Simulation summary

[r²SCAN+rVV10] CaAuIn₂ intermetallic [Cmcm], (021)-oriented surface: E_surf = 0.97 J m⁻²
[DFT (r2SCAN)] YB6 [Pm-3m]: crystal density = 3.73 g/cc, decomposition energy (negative if stable) = 15 meV atom⁻¹, D(EF) = 0.11 per eV per atom; vs lab value: density 3.67 g/cm³ (CaB6 type)